Ge₆SiO₈ [F4̄3m, no. 216]
functional: HSE
complexity factor of the electrons in HSE06: 4
electron mass in HSE06, in the lightest direction: 0.60 mₑ
electron mass in HSE06, in the heaviest direction: 0.60 mₑ
least vertical distance from the electrons' band to the next, near its edge, in HSE06: 0.98 eV
assured complexity factor of the electrons in HSE06: 4
assured density-of-states mass of the electrons in HSE06: 1.50 mₑ

Ho₃TaO₇ [C222₁, no. 20]
functional: HSE
remark: without spin-orbit coupling
complexity factor of the electrons in HSE06: 1.1
electron mass in HSE06, in the lightest direction: 0.80 mₑ
electron mass in HSE06, in the heaviest direction: 3.37 mₑ
least vertical distance from the electrons' band to the next, near its edge, in HSE06: 0.16 eV
assured complexity factor of the electrons in HSE06: 1.1
assured density-of-states mass of the electrons in HSE06: 1.56 mₑ